## Cu6ZnGa (P-6m2), neutral vacancy on the Cu sublattice (VCu) (site 2 of 2), supercell size: 24 atoms, reference: pure elements
DFT-PBEsol results
formation energy: 0.91 eV

## Pd12Au3Bi (P4/mmm), neutral vacancy on the Au sublattice (VAu) (site 2 of 2), supercell size: 32 atoms, reference: pure elements
PET-OMAD-S (machine-learned potential) results
formation energy: 1.72 eV

## Ru3Te8 (R-3), neutral Ru interstitial, 33-atom cell, Ru-rich
DFT (r2SCAN) results
formation energy: -1.65 eV

## Y2Ir4CuP3 (P-4m2), neutral vacancy on the P sublattice (VP) (4-fold site), supercell size: 40 atoms, reference: pure elements
PET-MAD-S 1.6 (machine-learned potential) results
formation energy: 3.00 eV